Simulation summary

When an S atom (bonded to 2 H, and to Ti of the surface; donating 2 H bonds to O) of intact adsorbed H2S on bare anatase TiO2(101) (coverage 0.86 per nm²) is calculated with r2SCAN ΔSCF on r2SCAN+rVV10 geometries (remark: its lab check passed, but had no case like this), the S 2p3/2 binding energy (referenced to the vacuum level of the adsorbate-free surface, calibrated to one measured line) is 169.28 eV.
When an S atom (bonded to H and C, and to Cu of the surface) of intact adsorbed HexSH on clean Cu(111) (coverage 0.67 per nm²) is calculated with PBEsol ΔSCF on r2SCAN+rVV10 geometries (remark: its lab check passed, but had no case like this), the S 2p3/2 core-level binding energy relative to E_F (calibrated against one experimental peak) is 163.53 eV.
When an S atom (in OS; bonded to O, and to Ti of the surface) of reacted SOCl2 (split into OS (on Ti) and 2 × Cl (on Ti)) on clean TiN(100) surface (coverage 0.86 per nm²) is calculated with PBEsol ΔSCF on r2SCAN+rVV10 geometries (remark: its lab check passed, but had no case like this; other products may be lower), the S 2p3/2 core-level binding energy relative to E_F (calibrated against one experimental peak) is 161.99 eV.
When an S atom (in CH3S; bonded to C, and to 2 Zr of the surface; accepting an H bond from O) of reacted MeSH (split into CH3S (on Zr) and H (on O)) on bare m-ZrO2(-111) surface (coverage 0.75 per nm²) is calculated with r2SCAN ΔSCF on r2SCAN+rVV10 geometries (remark: its lab check passed, but had no case like this; other products may be lower), the S 2p3/2 binding energy (referenced to the vacuum level of the adsorbate-free surface, calibrated to one measured line) is 166.65 eV.
We ran PBEsol ΔSCF on r2SCAN+rVV10 geometries on a surface S atom (bonded to Ge, and to In of the adsorbate; accepting an H bond from S; 0.1 Å below the adsorbate-free surface's top heavy atom) beside the adsorbed product of the step S-H* + InMe3 → S-InMe2* + CH4 on Ge(100)-(2×1) with every dimer capped by one SH and one H, the SH groups aligned on one side of the row (coverage 0.78 per nm²) (remark: its lab check passed, but had no case like this; the product may have lower forms) and found that its S 2p3/2 binding energy (referenced to the vacuum level of the adsorbate-free surface, calibrated to one measured line) is 166.02 eV.